Calculated properties

A (230) slab of Ag2BeSiS4 (Pc) was studied in r²SCAN (remark: perhaps lowered by a distortion), where its γ_surf equals 0.36 J/m2.
The (100) surface of TbAl4 (Imma) was studied in r²SCAN, where its γ_surf equals 1.21 J/m2.
A (10-13) slab of Sc2Fe3Si (P63/mmc) was studied in r²SCAN, where its γ_surf equals 2.07 J/m2.
Within r²SCAN, a (001) slab of Fe3Ni4Al (I4/mmm) is found to have a γ_surf of 2.40 J/m2.